compound  space group  system  method  density [g/cm³]  cohesive energy [eV/atom]  states at Fermi level [per eV per atom]
trigonal CIn18N18Sc36  #156  non-spin-polarized  r²SCAN  5.28  5.08  0.739